First-principles data

At the GGA-PBEsol level, LiZnCdGaSe<sub>4</sub> (space group I-4) shows a longitudinal speed of sound in a polycrystal of 3.869 km/s, a transverse speed of sound in a polycrystal of 1.969 km/s and an elastic Debye temperature of 227.3 K.

According to HSE, a neutral Pt vacancy (site 1 of 3) in Sr2Pt4AlGe3 (space group P-4m2) (30-atom cell) has a density of states within about 0.4 eV of the Fermi level of 0.406 states/eV per atom.